Compound	Space group	Theory	Nearest neighbours (As–S) [Å]	Nearest neighbours (Au–S) [Å]	Nearest neighbours (K–S) [Å]
As1 Au1 K1 S3	C2/m	r²SCAN+rVV10	2.10	2.30	3.27